Calculated properties

At the DFT-PBEsol level, a neutral Ce monovacancy (6-fold site) in Pt₄CeB (P6/mmm) (36-atom supercell, elemental reference states) shows a formation energy of 5.41 eV. According to MACE-MPA-0 (machine-learned potential), a neutral Ti monovacancy (site 2 of 2) in VTi₂Hf₃N₆ (P3m1) (48-atom supercell, elemental reference states) has a formation energy of 3.47 eV.